Computed values

Q: What does HSE give for an O vacancy (V_O) in fluorite CeO₂ (μ_tot(q = +2) = 0 μB, μ_tot(q = +1) = 1 μB)?
A: The ΔQ (+2/+1) is 1.35 amu^½ Å and the largest atomic displacement between the +2 and +1 charge states is 0.12 angstrom.